{"formula": "URbS4", "sg": "C2/c", "xc": "r²SCAN+rVV10", "electron DOS effective mass [m_0]": 13, "conduction band effective density of states N_c at room temperature [cm⁻³]": 1.2e+21, "gap to the next-higher conduction band in the same spin channel [eV]": 0.00, "hole effective mass m_h* [m_0]": 11, "m*_DOS,h [m_0]": 13, "N_V (300 K) [cm⁻³]": 1.2e+21}
{"formula": "LiMnBr4", "sg": "P2/m", "xc": "HSE06", "size of the largest magnetic moment inside any manganese atomic sphere [μ_B]": 4.00}
{"formula": "K2AgMgBr5", "sg": "Cmc21", "xc": "r²SCAN+rVV10", "mean Bader charge on potassium atoms [e]": 0.85, "mean Bader charge on silver atoms [e]": 0.47, "mean Bader charge on magnesium atoms [e]": 1.70, "mean Bader charge on bromine atoms [e]": -0.77}
{"formula": "Ni3YP2", "sg": "C2/m", "xc": "r2SCAN", "ΔH_f [eV per atom]": -0.94}
{"formula": "VOF3", "sg": "P2_1/c", "xc": "HSE06", "calculated E_g [eV]": 4.47}
{"formula": "Ag3Y", "sg": "Pmmn", "xc": "r2SCAN", "G-modulus [GPa]": 25.5, "E [GPa]": 69.5, "Poisson's coefficient ν": 0.36, "calculated density [g cm⁻³]": 8.53, "B [GPa]": 84.7, "elastic anisotropy index Aᵁ": 0.32}
{"formula": "PtPo", "sg": "R-3m", "xc": "HSE06", "calculated E_g [eV]": 0.00}
{"formula": "C2H3AgN6O2", "sg": "P21/c", "xc": "r²SCAN+rVV10", "mean Bader charge on silver atoms [e]": 0.71, "mean Bader charge on carbon atoms [e]": 0.95, "mean Bader charge on oxygen atoms [e]": -0.56, "mean Bader charge on nitrogen atoms [e]": -0.29, "mean Bader charge on hydrogen atoms [e]": 0.09}
{"formula": "GaZn3Ag4Ca2", "sg": "P-4m2", "xc": "r2SCAN", "mean Bader charge on calcium atoms [e]": 1.44, "mean Bader charge on silver atoms [e]": -0.66, "mean Bader charge on zinc atoms [e]": -0.06, "mean Bader charge on gallium atoms [e]": -0.02}
{"formula": "Cd4Pt2Sr", "sg": "P4_2/mnm", "xc": "r2SCAN", "ΔH_f [eV per atom]": -0.53}
{"formula": "Ca2Au2AsP", "sg": "P-6m2", "xc": "r2SCAN", "atomic volume [Å^3/atom]": 21.6}
{"formula": "C2H6N8O5", "sg": "P-1", "xc": "r²SCAN+rVV10", "bulk modulus K [GPa]": 20}
{"formula": "SnAg5La6", "sg": "Immm", "xc": "r2SCAN", "atomic volume [Å^3/atom]": 28.4}
{"formula": "Mg6RuTe2", "sg": "P-62m", "xc": "r2SCAN", "first-neighbor distance r(Mg–Ru) [angstrom]": 2.68, "first-neighbor distance r(Mg–Te) [angstrom]": 3.02}
{"formula": "AgInGa6", "sg": "Pmm2", "xc": "r2SCAN", "width of the hyperbolic frequency range [eV]": 0.00, "average interband ε₂ between 800 and 2500 nm": 71}
{"formula": "Mg30CuSrO32", "sg": "P4/mmm", "xc": "r²SCAN shifted to the HSE06 gap", "long-wavelength index of refraction": 1.66, "ion-clamped dielectric constant": 2.75, "RI at 589 nm": 1.67, "static electronic birefringence": 0.012, "Δn at 589 nm": 0.015, "ν_d": 73}